Simulation summary

1. Cs2CaH2F2 (I4/mmm), at 2 GPa: PBE0+SOC (remark: without LO-TO splitting) highest zone-center phonon 998 cm⁻¹